Simulation summary

[r2SCAN+D4] PtXeF8 (space group P-1, #2): D_calc = 5.22 g/cm^3, formation energy with respect to competing phases = 21 meV/atom
[r2SCAN+U] cesium zinc nickel fluoride (CsZnNiF6) (space group Imma, #74): D_calc = 4.61 g/cm^3